## CaTiO₃ with the perovskite structure, (110)-oriented film under -2% biaxial strain, Pnma phase, pseudocubic axes with a ≤ b, single domain, constant strain, T = 0 K
r2SCAN+rVV10 with PBEsol's Born charges and ε∞ results
remark: this method missed its lab check; r2SCAN+rVV10 overestimates undoped CaTiO3's permittivity
secant permittivity along the film normal between ±1 MV/cm: 220
out-of-plane induced polarization at 1 MV/cm: 19.42 μC/cm2
out-of-plane energy storage density at 1 MV/cm: 6.55 J/cm³

## SrTiO₃ with the perovskite structure, (001) film at +3% biaxial strain, space group Ima2, pseudocubic axes a ≤ b, single domain at 0 K and fixed strain
r2SCAN+rVV10 with PBEsol's Born charges and ε∞ results
remark: this method missed its lab check; the cell is polar, so this may be a frozen ferroelectric's response; omits the quantum motion that keeps real SrTiO3 non-polar
secant permittivity along the film normal between ±1 MV/cm: 63.0
out-of-plane induced polarization at 1 MV/cm: 5.49 μC/cm2
out-of-plane energy storage density at 1 MV/cm: 2.73 J/cm³

## Ruddlesden-Popper phase Ca₃Zr₂O₇, (001) film at -2% biaxial strain, space group Cmc21, the ideal Ruddlesden-Popper cell's axes a ≤ b, single domain at 0 K and fixed strain
LDA results
remark: not checked against measurements
secant permittivity along the film normal between ±1 MV/cm: 32.0
out-of-plane induced polarization at 1 MV/cm: 2.74 μC/cm2
out-of-plane energy storage density at 1 MV/cm: 1.36 J/cm³

## perovskite CaTiO3, (001) film clamped to the lattice of SrMoO3, space group Pmn21, pseudocubic axes a ≤ b, single domain at 0 K and fixed strain
r2SCAN+rVV10 with PBEsol's Born charges and ε∞ results
remark: this method missed its lab check; the cell is polar, so this may be a frozen ferroelectric's response; r2SCAN+rVV10 overestimates undoped CaTiO3's permittivity
secant permittivity along the film normal between ±1 MV/cm: 44.4
out-of-plane induced polarization at 1 MV/cm: 3.84 μC/cm2
out-of-plane energy storage density at 1 MV/cm: 1.91 J/cm³

## BaSnO₃ with the perovskite structure, (110) film at -2% biaxial strain, space group Cmmm, pseudocubic axes a ≤ b, single domain at 0 K and fixed strain
r2SCAN+rVV10 with PBEsol's Born charges and ε∞ results
remark: not checked against measurements; functionals give different space groups
secant permittivity along the film normal between ±1 MV/cm: 18.9
out-of-plane induced polarization at 1 MV/cm: 1.59 μC/cm2
out-of-plane energy storage density at 1 MV/cm: 0.79 J/cm³

## perovskite BaTiO3 with 2 Nb for Ti and 1 Ba vacancy in 8 formula units, lowest arrangement found, stress-free, space group Cm, pseudocubic axes a ≤ b ≤ c, single domain at 0 K and fixed strain
r2SCAN+rVV10 with PBEsol's Born charges and ε∞ results
remark: this method missed its lab check; the cell is polar, so this may be a frozen ferroelectric's response
c-axis large-signal dielectric constant κ for a ±1 MV/cm field swing: 95.9
induced polarization at 1 MV/cm in the stiffer direction along the c axis: 7.21 μC/cm2
energy storage density at 1 MV/cm in the stiffer direction along the c axis: 3.01 J/cm³
induced polarization at 1 MV/cm in the softer direction along the c axis: 9.59 μC/cm2
c-axis energy storage density (ESD) at 1 MV/cm for the softer polarity: 3.93 J/cm³

## (Al, F) co-doped rutile TiO₂ with 1 Al replacing Ti and 1 F replacing O in 8 formula units, most energetically favorable configuration examined, (110) film with -2% biaxial misfit strain, symmetry Cm, ideal rutile parent-cell axes a ≤ b, constant-strain monodomain response at 0 K
r2SCAN+rVV10 with PBEsol's Born charges and ε∞ results
remark: this method missed its lab check; the cell is polar, so this may be a frozen ferroelectric's response; undoped rutile TiO2 comes out much too soft
secant permittivity along the film normal between ±1 MV/cm: 86.6
out-of-plane polarization change ΔP_⊥ under a field of 1 MV/cm applied in the stiffer sense: 6.05 μC/cm2
capacitive energy density at 1 MV/cm (E ⊥ film plane, stiffer bias direction): 2.82 J/cm³

## perovskite SrTiO3 with 1 Sc for Ti and 1 Ta for Ti in 4 formula units, lowest arrangement found, stress-free, space group P1, pseudocubic axes a ≤ b ≤ c, single domain at 0 K and fixed strain
r2SCAN+rVV10 with PBEsol's Born charges and ε∞ results
remark: this method missed its lab check; functionals disagree on how polar it is; seems to include a switch that may be irreversible; the cell is polar, so this may be a frozen ferroelectric's response; its symmetry isn't settled; omits the quantum motion that keeps real SrTiO3 non-polar
large-signal permittivity along a over ±1 MV/cm: 161
P_ind at 1 MV/cm along the less polarizable of +a and −a: 5.67 μC/cm2
a-axis stored energy density U at 1 MV/cm for the stiffer polarity: 2.57 J/cm³
polarization change ΔP along a under 1 MV/cm applied in the dielectrically softer sense: 22.71 μC/cm2
stored energy density at 1 MV/cm along a (softer field polarity): 2.76 J/cm³

## BaTiO₃ with the perovskite structure, (001) film at +3% biaxial strain, space group Amm2, pseudocubic axes a ≤ b, single domain at 0 K and fixed strain
PBEsol results
remark: the same calculation in r2SCAN+rVV10 missed its lab check; the cell is polar, so this may be a frozen ferroelectric's response
secant permittivity along the film normal between ±1 MV/cm: 72.9
out-of-plane induced polarization at 1 MV/cm: 6.37 μC/cm2
out-of-plane energy storage density at 1 MV/cm: 3.11 J/cm³

## (001)-oriented SrTiO₃/BaTiO₃ perovskite superlattice, 1 and 3 cation planes in turn, stress-free, space group Cm, pseudocubic axes a ≤ b, single domain at 0 K and fixed strain
PBEsol results
remark: the same calculation in r2SCAN+rVV10 missed its lab check; seems to include a switch that may be irreversible; the cell is polar, so this may be a frozen ferroelectric's response; omits the quantum motion that keeps real SrTiO3 non-polar
k value normal to the layers between fields of ±1 MV/cm: 285
polarization induced by 1 MV/cm (normal to the layers, in the stiffer sense): 4.94 μC/cm²
energy density stored at 1 MV/cm (normal to the layers, in the stiffer sense): 2.32 J/cm³
polarization induced by 1 MV/cm (normal to the layers, in the softer sense): 45.44 μC/cm²
energy density stored at 1 MV/cm (normal to the layers, in the softer sense): 3.87 J/cm³

## CaZrO₃ with the perovskite structure, (111) layer, -2% equibiaxial strain, P21/c monodomain, pc axes a ≤ b ≤ c, constant-strain conditions at 0 K
LDA results
remark: not checked against measurements
secant permittivity along the film normal between ±1 MV/cm: 35.8
out-of-plane induced polarization at 1 MV/cm: 3.08 μC/cm2
out-of-plane energy storage density at 1 MV/cm: 1.55 J/cm³

## rutile TiO₂ with 2 Ti replaced by Al and 1 oxygen vacancy in a supercell of 16 formula units, lowest arrangement found, (101) film strained 50% of the way to the lattice of SnO2, space group P1, the ideal rutile cell's axes, single domain at 0 K and fixed strain
LDA results
remark: the same calculation in r2SCAN+rVV10 missed its lab check; the rutile cell can't hold a distortion that may lower it; for one orientation of the dopants; seems to include a switch that may be irreversible; the cell is polar, so this may be a frozen ferroelectric's response; undoped rutile TiO2 comes out much too soft
secant permittivity along the film normal between ±1 MV/cm: 208
out-of-plane polarization change ΔP_⊥ under a field of 1 MV/cm applied in the stiffer sense: 8.95 μC/cm2
capacitive energy density at 1 MV/cm (E ⊥ film plane, stiffer bias direction): 4.09 J/cm³

## rutile TiO₂ with 2 Ti replaced by In and 1 oxygen vacancy in a supercell of 12 formula units, lowest arrangement found, stress-free, space group Pm, the ideal rutile cell's axes a ≤ b, single domain at 0 K and fixed strain
LDA results
remark: the same calculation in r2SCAN+rVV10 missed its lab check; the rutile cell can't hold a distortion that may lower it; seems to include a switch that may be irreversible; the cell is polar, so this may be a frozen ferroelectric's response; undoped rutile TiO2 comes out much too soft
c-axis large-signal dielectric constant κ for a ±1 MV/cm field swing: 123
induced polarization at 1 MV/cm in the stiffer direction along the c axis: 6.61 μC/cm2
energy storage density at 1 MV/cm in the stiffer direction along the c axis: 3.02 J/cm³
induced polarization at 1 MV/cm in the softer direction along the c axis: 14.99 μC/cm2
c-axis energy storage density (ESD) at 1 MV/cm for the softer polarity: 6.59 J/cm³

## rutile TiO₂ with 2 Ti replaced by Al and 1 oxygen vacancy in a supercell of 8 formula units, T = 0 K, single domain, strain fixed at the zero-stress geometry, most favorable configuration found, SG Cm, ideal rutile cell axes, a ≤ b
LDA results
remark: the same calculation in r2SCAN+rVV10 missed its lab check; a lower form of the rutile cell exists; undoped rutile TiO2 comes out much too soft
c-axis large-signal dielectric constant κ for a ±1 MV/cm field swing: 66.2
induced polarization at 1 MV/cm in the stiffer direction along the c axis: 5.57 μC/cm2
energy storage density at 1 MV/cm in the stiffer direction along the c axis: 2.71 J/cm³
induced polarization at 1 MV/cm in the softer direction along the c axis: 5.98 μC/cm2
c-axis energy storage density (ESD) at 1 MV/cm for the softer polarity: 2.99 J/cm³

## rutile TiO₂ with 2 Ti replaced by Al and 1 oxygen vacancy in a supercell of 8 formula units, lowest-energy config. found, (101) film strained to match RuO₂, s.g. P1, ideal rutile axes, monodomain, 0 K, const. strain
r2SCAN+rVV10 with PBEsol's Born charges and ε∞ results
remark: this method missed its lab check; undoped rutile TiO2 comes out much too soft
secant permittivity along the film normal between ±1 MV/cm: 58.7
out-of-plane polarization change ΔP_⊥ under a field of 1 MV/cm applied in the stiffer sense: 5.00 μC/cm2
capacitive energy density at 1 MV/cm (E ⊥ film plane, stiffer bias direction): 2.45 J/cm³

## rutile TiO₂, (111) film strained 50% of the way to the lattice of RhO2, space group Imma, the ideal rutile cell's axes a ≤ b, single domain at 0 K and fixed strain
PBEsol results
remark: the same calculation in r2SCAN+rVV10 missed its lab check; undoped rutile TiO2 comes out much too soft
secant permittivity along the film normal between ±1 MV/cm: 349
out-of-plane induced polarization at 1 MV/cm: 30.85 μC/cm2
out-of-plane energy storage density at 1 MV/cm: 12.90 J/cm³

## rutile TiO2 with 2 P for Ti and 2 N for O in 8 formula units, lowest arrangement found, stress-free, space group C2, the ideal rutile cell's axes a ≤ b, single domain at 0 K and fixed strain
PBEsol results
remark: the same calculation in r2SCAN+rVV10 missed its lab check; the rutile cell is partly reconstructed; undoped rutile TiO2 comes out much too soft
c-axis large-signal dielectric constant κ for a ±1 MV/cm field swing: 47.0
polarization change ΔP along c under an applied field of 1 MV/cm: 4.07 μC/cm2
c-axis energy storage density (ESD) at 1 MV/cm: 2.03 J/cm³

## rutile TiO2 with 6 Ge for Ti in 8 formula units, one quasi-random cell, stress-free, space group Imm2, the ideal rutile cell's axes a ≤ b, single domain at 0 K and fixed strain
r2SCAN+rVV10 with PBEsol's Born charges and ε∞ results
remark: this method missed its lab check; undoped rutile TiO2 comes out much too soft
differential permittivity along b averaged over fields from −1 to +1 MV/cm: 41.9
b-axis polarization induced by an electric field of 1 MV/cm: 3.62 μC/cm2
ESD at 1 MV/cm along b: 1.77 J/cm³

## Zr-alloyed SrTiO₃ perovskite with 1 Zr on the Ti sublattice per 4 formula units, (111) film at +2% biaxial strain, space group P1, pseudocubic axes a ≤ b ≤ c, single domain at 0 K and fixed strain
r2SCAN+rVV10 with PBEsol's Born charges and ε∞ results
remark: this method missed its lab check; for one orientation of the dopants; the cell is polar, so this may be a frozen ferroelectric's response; omits the quantum motion that keeps real SrTiO3 non-polar
secant permittivity along the film normal between ±1 MV/cm: 70.4
out-of-plane polarization change ΔP_⊥ under a field of 1 MV/cm applied in the stiffer sense: 6.00 μC/cm2
capacitive energy density at 1 MV/cm (E ⊥ film plane, stiffer bias direction): 3.01 J/cm³

## anatase-structured TiO₂, (001) film clamped to the lattice of SrRuO3, space group P41212, the ideal anatase cell's axes a ≤ b, single domain at 0 K and fixed strain
r2SCAN+rVV10 with PBEsol's Born charges and ε∞ results
remark: this method missed its lab check
secant permittivity along the film normal between ±1 MV/cm: 50.8
out-of-plane induced polarization at 1 MV/cm: 4.41 μC/cm2
out-of-plane energy storage density at 1 MV/cm: 2.16 J/cm³

## perovskite SrTiO3 with 1 La for Sr and 1 Al for Ti in 4 formula units, lowest arrangement found, (001) film clamped to the lattice of SrMoO3, space group P1, pseudocubic axes a ≤ b, single domain at 0 K and fixed strain
LDA results
remark: the same calculation in r2SCAN+rVV10 missed its lab check; for one orientation of the dopants; the cell is polar, so this may be a frozen ferroelectric's response; omits the quantum motion that keeps real SrTiO3 non-polar
secant permittivity along the film normal between ±1 MV/cm: 46.6
out-of-plane polarization change ΔP_⊥ under a field of 1 MV/cm applied in the stiffer sense: 4.01 μC/cm2
capacitive energy density at 1 MV/cm (E ⊥ film plane, stiffer bias direction): 1.99 J/cm³

## superlattice of alternating rutile TiO₂ and HfO₂ layers in the (001) orientation, P21/c, 2:1 cation planes per period, zero-stress geometry, ideal rutile frame with a ≤ b, monodomain, fixed strain, 0 K
r2SCAN+rVV10 with PBEsol's Born charges and ε∞ results
remark: this method missed its lab check; the rutile cell can't hold a distortion that may lower it; functionals give different space groups; undoped rutile TiO2 comes out much too soft
k value normal to the layers between fields of ±1 MV/cm: 90.1
field-induced out-of-plane polarization at 1 MV/cm: 7.89 μC/cm2
stored energy density at an out-of-plane field of 1 MV/cm: 3.94 J/cm³

## aluminum- and vanadium-doped TiO₂ anatase (1 Al and 1 V in place of titanium in 16 formula units), most stable of the configurations tested, unstressed P1 structure, axes as in ideal anatase with a ≤ b, single-domain constant-strain values at 0 K
LDA results
remark: the same calculation in r2SCAN+rVV10 missed its lab check; seems to include a switch that may be irreversible; the cell is polar, so this may be a frozen ferroelectric's response
large-signal permittivity along a over ±1 MV/cm: 86.7
P_ind at 1 MV/cm along the less polarizable of +a and −a: 4.20 μC/cm2
a-axis stored energy density U at 1 MV/cm for the stiffer polarity: 2.05 J/cm³
polarization change ΔP along a under 1 MV/cm applied in the dielectrically softer sense: 10.99 μC/cm2
stored energy density at 1 MV/cm along a (softer field polarity): 2.60 J/cm³

## rutile TiO2 with 1 Nd for Ti and 1 Ta for Ti in 8 formula units, lowest arrangement found, stress-free, space group P1, the ideal rutile cell's axes a ≤ b, single domain at 0 K and fixed strain
r2SCAN+rVV10 with PBEsol's Born charges and ε∞ results
remark: this method missed its lab check; functionals give different forms of the rutile cell; the cell is polar, so this may be a frozen ferroelectric's response; undoped rutile TiO2 comes out much too soft
c-axis large-signal dielectric constant κ for a ±1 MV/cm field swing: 89.1
induced polarization at 1 MV/cm in the stiffer direction along the c axis: 6.81 μC/cm2
energy storage density at 1 MV/cm in the stiffer direction along the c axis: 3.31 J/cm³
induced polarization at 1 MV/cm in the softer direction along the c axis: 8.79 μC/cm2
c-axis energy storage density (ESD) at 1 MV/cm for the softer polarity: 4.68 J/cm³